Computed values

formula	symmetry	functional	result
NiKAsO₄	R-3, No. 148	r2SCAN+U	main component Vzz of the EFG tensor at K -1.85 ×10²¹ V/m²; EFG asymmetry parameter η at the K site 0.00; absolute value of the nuclear quadrupole coupling constant of potassium 2.70 MHz; max. NQR freq. (K) 1.35 MHz; main component Vzz of the EFG tensor at Ni -0.069 ×10²¹ V/m²; EFG asymmetry parameter η at the Ni site 0.06
RbKHg₂As₂ (rubidium potassium mercury arsenide)	P-3m1, No. 164	r2SCAN+rVV10	main component Vzz of the EFG tensor at Rb -2.19 ×10²¹ V/m²; EFG asymmetry parameter η at the Rb site 0.00; absolute value of the nuclear quadrupole coupling constant of rubidium 7.08 MHz; max. NQR freq. (Rb) 3.54 MHz; main component Vzz of the EFG tensor at K -0.37 ×10²¹ V/m²; EFG asymmetry parameter η at the K site 0.00
Ca₂Au₂Al intermetallic	C2/m, No. 12	r2SCAN meta-GGA	main component Vzz of the EFG tensor at Al 1.69 ×10²¹ V/m²; EFG asymmetry parameter η at the Al site 0.02; absolute value of the nuclear quadrupole coupling constant of aluminum 5.99 MHz; max. NQR freq. (Al) 1.80 MHz
LaMn2GeC	Cmcm	r2SCAN meta-GGA	main component Vzz of the EFG tensor at La 10.5 ×10²¹ V/m²; EFG asymmetry parameter η at the La site 0.57; absolute value of the nuclear quadrupole coupling constant of lanthanum 52.4 MHz; max. NQR freq. (La) 10.8 MHz; main component Vzz of the EFG tensor at Mn -6.15 ×10²¹ V/m²; EFG asymmetry parameter η at the Mn site 0.64
Pb₂HfO₆ (lead hafnium oxide)	P4₂/mnm, No. 136	r2SCAN meta-GGA	main component Vzz of the EFG tensor at Pb 13.4 ×10²¹ V/m²; EFG asymmetry parameter η at the Pb site 0.16; main component Vzz of the EFG tensor at Hf 17.7 ×10²¹ V/m²; EFG asymmetry parameter η at the Hf site 0.48; absolute value of the nuclear quadrupole coupling constant of hafnium 1443 MHz; max. NQR freq. (Hf) 302 MHz
Y₂ScZr₃N₆ (yttrium scandium zirconium nitride)	C2/m, No. 12	r2SCAN meta-GGA	main component Vzz of the EFG tensor at Y -1.35 ×10²¹ V/m²; EFG asymmetry parameter η at the Y site 0.01; main component Vzz of the EFG tensor at Sc -0.48 ×10²¹ V/m²; EFG asymmetry parameter η at the Sc site 0.34; absolute value of the nuclear quadrupole coupling constant of scandium 2.53 MHz; max. NQR freq. (Sc) 0.536 MHz
Ta₃WB₄ (tantalum tungsten boride)	Pm, No. 6	r2SCAN meta-GGA	main component Vzz of the EFG tensor at W -1.83 ×10²¹ V/m²; EFG asymmetry parameter η at the W site 0.92
Pd₅InSn intermetallic	P4/mmm, No. 123	r2SCAN meta-GGA	main component Vzz of the EFG tensor at In -2.49 ×10²¹ V/m²; EFG asymmetry parameter η at the In site 0.00; absolute value of the nuclear quadrupole coupling constant of indium 46.5 MHz; max. NQR freq. (In) 7.76 MHz; main component Vzz of the EFG tensor at Sn -6.84 ×10²¹ V/m²; EFG asymmetry parameter η at the Sn site 0.00